DFT results

| Compound | Symmetry | System | Method | Remark | Result |
|---|---|---|---|---|---|
| Br6 Ce1 Na3 | C2 | - | r2SCAN+U | - | formation energy -1.97 eV/atom |
| Ge1 O5 Y2 | P2₁/c | - | r2SCAN shifted to the HSE06 gap | - | onset of direct absorption at 1 per μm 5.83 eV; computed onset above band gap 0.12 eV; onset of direct absorption at 10 per μm 6.76 eV; direct absorption at 589 nm 0.00 per μm; efficiency of an ideal solar cell 0.5 μm thick by direct absorption 0.0 % |
| CaCuCrS3 | P21/m | - | r2SCAN shifted to the HSE06 gap | - | refractive index at 589 nm (at 23° from a) 3.03; refractive index at 589 nm (along b) 3.11; refractive index at 589 nm (at 38° from c) 3.37 |
| rock-salt BaTe | - | - | GW (G₀W₀@r2SCAN) | - | computed band gap 3.03 eV |
| Al2 Pt3 Sc1 | P6₃/mmc | - | r²SCAN | - | formation energy -1.24 eV/atom |
| N1 O2 Sr1 Ta1 | Cc | - | r²SCAN | - | mean Bader charge (Sr) 1.60 e; mean Bader charge (Ta) 2.81 e; mean Bader charge (O) -1.38 e; mean Bader charge (N) -1.65 e |
| Cu1 Pt1 Rh1 S4 | Imma | - | r²SCAN | - | bulk modulus 116 GPa |
| K2 S1 Se2 Tl2 | C2/m | - | r2SCAN+rVV10 | - | mean Bader basin volume (K) 22.2 Å³; mean Bader basin volume (Tl) 31.3 Å³; mean Bader basin volume (Se) 39.2 Å³; mean Bader basin volume (S) 33.5 Å³ |
| Au2 Cu1 Ti2 | C2/m | - | r²SCAN | - | plasma frequency 2.14 eV; rms Fermi velocity 2.33 ×10⁵ m/s; resistivity times mean free path 28.3 ×10⁻¹⁶ Ω m²; lowest plasma frequency 1.96 eV; highest plasma frequency 2.31 eV; resistivity times mean free path along best axis 21.2 ×10⁻¹⁶ Ω m² |
| S1 Zr2 | Pnma | - | r²SCAN | - | electrons per atom (filled shells, Zr 4d) 3.2; band centre from the Fermi level (filled shells, Zr 4d) -2.10 eV; electrons per atom (filled shells, S 3p) 4.4; band centre from the Fermi level (filled shells, S 3p) -5.92 eV |
| As5 Au1 Sr8 | I4̄ | - | r2SCAN+rVV10 | - | elastic constant (C11) 84.1 GPa; elastic constant (C12) 15.2 GPa; elastic constant (C13) 17.2 GPa; elastic constant (C33) 87.3 GPa; elastic constant (C44) 20.7 GPa; elastic constant (C66) 17.5 GPa |
| Pd5 Sc6 Sn1 | Cmmm | - | r²SCAN | - | mean Bader charge (Sc) 1.58 e; mean Bader charge (Pd) -1.64 e; mean Bader charge (Sn) -1.27 e |
| As1 La1 Te1 Y1 | R3m | - | r2SCAN+rVV10 | - | bulk modulus 70 GPa |
| Ag1 Mn1 S4 Zn2 | I4̄2m | - | r²SCAN | - | formation energy -0.74 eV/atom |
| CsPbDyI6 | P312 | - | r2SCAN+rVV10 | 4f levels left out | computed band gap 3.55 eV |
| Br15 C4 Pr10 | P1̄ | - | r2SCAN+rVV10 | - | elastic constant (C11) 66.5 GPa; elastic constant (C12) 14.2 GPa; elastic constant (C13) 10.0 GPa; elastic constant (C22) 46.1 GPa; elastic constant (C23) 26.2 GPa; elastic constant (C33) 46.7 GPa |
| Co1 Pt3 | P6̄m2 | - | r²SCAN | - | nearest neighbours (Co–Pt) 2.60 Å; nearest neighbours (Pt–Pt) 2.73 Å |
| Ge2 La3 Ni4 | C2/m | - | r²SCAN | - | unscreened plasma energy of free electrons 2.67 eV; least unscreened plasma energy over polarisations 1.62 eV; lowest plasmon 12.90 eV; plasmonic quality −ε1/ε2 at 633 nm 0.34; sunlight absorbed by an opaque piece 40 %; daylight through a 10 nm film 30 % |
| I1 Lu1 Te1 | P3m1 | - | r2SCAN+rVV10 | - | hole mass (in the ab plane) 1.1 m_e; hole mass (along c) 1.6 m_e |
| La2 Ni1 Pd1 | P2₁/m | - | r²SCAN | - | bulk modulus 65 GPa |
| LuMg₂ Laves phase | - | - | r²SCAN | - | colour CIELAB (L*) 76; colour CIELAB (a*) 6; colour CIELAB (b*) -9; colour CIELAB (C*) 11 |
| Al3 Co1 Ir2 | P4/mmm | - | r²SCAN | - | mean Bader basin volume (Co) 17.3 Å³; mean Bader basin volume (Ir) 22.9 Å³; mean Bader basin volume (Al) 4.5 Å³ |
| FeZrTe | F-43m | - | r²SCAN | - | energy above hull 250 meV/atom; cohesive energy 4.65 eV/atom; density 8.21 g/cm³; formation energy with spin-orbit coupling -0.435 eV/atom |
| Be1 S4 Zn3 | P4̄3m | - | r²SCAN | - | mean electron effective mass 0.26 m_e |
| Y6Ge2AsS3 | C2/m | - | r²SCAN | - | colour CIELAB (L*) 64; colour CIELAB (a*) 2; colour CIELAB (b*) 1; colour CIELAB (C*) 2 |
| CrI3 | R-3 | - | r2SCAN+U+rVV10 | - | mean electron effective mass 3.00 m_e |
| As4 Br1 Cs1 O6 | P6/mmm | - | r2SCAN+rVV10 | - | quadrupole coupling size (As) 187 MHz; highest NQR line (As) 93.6 MHz; field gradient Vzz (O) 10.3 ×10²¹ V/m²; field gradient's asymmetry (O) 0.88; quadrupole coupling size (O) 6.36 MHz; highest NQR line (O) 1.72 MHz |
| Al1 Ru4 Zr5 | P4/mmm | 99Ru Mössbauer spectrum | r²SCAN | - | mean isomer shift against Ru metal -0.04 mm/s |
| Br6 K4 Mn1 | R3̄c | - | r2SCAN+U+rVV10 | - | elastic constant (C11) 31.0 GPa; elastic constant (C12) 12.8 GPa; elastic constant (C13) 10.7 GPa; elastic constant (C33) 37.0 GPa; elastic constant (C44) 11.6 GPa; elastic constant (C14) 0.4 GPa |
| As4 Fe4 Hf2 Zr1 | Pm | - | HSE06 | - | computed band gap 0.00 eV |
| Te2 Ti6 Zn1 | P6̄2m | - | r²SCAN | - | permittivity at 633 nm (ε1) -0.12; permittivity at 633 nm (ε2) 22 |
| Se3 Si1 Te3 Y8 | R3̄m | - | r2SCAN+rVV10 | - | interband ε2 (3 eV) 5.6; interband ε2 (5 eV) 6.4 |